Simulation summary

At the rev-vdW-DF2 level, Ru(tmm)(CO) adsorbed on Ru(10-11) (tmm: trimethylenemethane) shows a shortest bond between an Ru atom of the adsorbate and an Ru atom of the surface of 2.44 Å, a shortest adsorbate-to-substrate C–Ru bond distance of 2.12 Å, a longest C-C bond length in the adsorbate of 1.47 Å, a r_max(Ru–C), adsorbate-internal bonds of 2.08 Å and a C–O bond length in the adsorbate of 1.22 Å.